Simulation summary

Crystal; Symmetry; Method; Result; measured
orthorhombic KFe2AsSe; No. 38; DFT (r2SCAN); "density ρ 4.67 g/cc; cohesive energy Ec 3.69 eV/atom"; -
rhombohedral Li3AlGe; No. 160; DFT (r2SCAN); "density ρ 2.58 g/cc; decomposition energy (negative if stable) 101 meV/atom; cohesive energy Ec 2.69 eV/atom; N(EF) 0.20 per eV per atom"; -
trigonal Ag5GaO2; No. 164; DFT (r2SCAN); "density ρ 9.07 g/cc; decomposition energy (negative if stable) 22 meV/atom; cohesive energy Ec 3.55 eV/atom; N(EF) 0.16 per eV per atom"; -
monoclinic SrGa2O4; No. 4; DFT (r2SCAN); "density ρ 4.77 g/cc; decomposition energy (negative if stable) 7 meV/atom; cohesive energy Ec 5.14 eV/atom"; -
tetragonal ZrH; No. 129; vdW-DF3-opt2; "density ρ 5.89 g/cc; decomposition energy (negative if stable) 88 meV/atom; N(EF) 0.60 per eV per atom"; -
rhombohedral Na2H(OH); No. 160; DFT (r2SCAN); "density ρ 1.46 g/cc; decomposition energy (negative if stable) 69 meV/atom"; -
orthorhombic SrCu2O2; No. 69; DFT (r2SCAN); "density ρ 6.09 g/cc; decomposition energy (negative if stable) 184 meV/atom; cohesive energy Ec 4.42 eV/atom"; SrCu2O2 (I41/amd): density 5.54 g/cm³ (single crystal, X-ray density, X-ray diffraction)
Si3As2PCl3; P31m; r2SCAN+rVV10; "density ρ 2.87 g/cc; decomposition energy (negative if stable) 31 meV/atom; cohesive energy Ec 3.79 eV/atom"; -
orthorhombic UO3; No. 65; r2SCAN+rVV10; "density ρ 5.45 g/cc; cohesive energy Ec 6.68 eV/atom"; UO3 (phase not stated): density 7.29 g/cm³ (288 to 298 K)
orthorhombic TlSeCN; No. 57; r2SCAN+rVV10; "density ρ 5.77 g/cc; decomposition energy (negative if stable) 299 meV/atom; cohesive energy Ec 4.29 eV/atom"; TlSeCN (phase not stated): density 5.64 g/cm³ (293 K)
cubic Li2CaIn; No. 225; r2SCAN+rVV10; "density ρ 3.21 g/cc; decomposition energy (negative if stable) -8 meV/atom; cohesive energy Ec 2.37 eV/atom; N(EF) 0.65 per eV per atom"; -
trigonal MgPd2Sn2; No. 156; DFT (r2SCAN); "density ρ 8.01 g/cc; decomposition energy (negative if stable) 11 meV/atom; cohesive energy Ec 3.83 eV/atom; N(EF) 0.36 per eV per atom"; -